Task: estimate the RPBE ΔSCF on r²SCAN+rVV10 geometries result for a surface Ti atom (bonded to H and 8 Si, and to C of the adsorbate; 0.1 Å above the adsorbate-free surface's top heavy atom) beside intact adsorbed InMe3 on bare (001) surface of C54-TiSi$_{2}$ (adsorbate coverage of 0.64 per nm²) (remark: its lab check passed, but had no case like this; the thin slab distorts; the surface is metastable, as it has a lower form; its calibration, in a metal, may not carry over; at best metastable, as a reacted form is lower).
Answer: Ti 2p3/2 core-level binding energy relative to E$_{F}$ (calibrated against one experimental peak) 454.11 eV

Task: estimate the PBEsol ΔSCF on r²SCAN+rVV10 geometries result for a surface Ti atom (bonded to 5 N, and to N of the adsorbate; 0.1 Å below the adsorbate-free surface's top heavy atom) beside intact adsorbed trisilylamine on bare TiN(100) (coverage 0.86 per nm²) (remark: its lab check passed, but had no case like this; its calibration, in a metal, may not carry over; at best metastable, as a reacted form is lower).
Answer: Ti 2p3/2 core-level binding energy relative to E$_{F}$ (calibrated against one experimental peak) 454.67 eV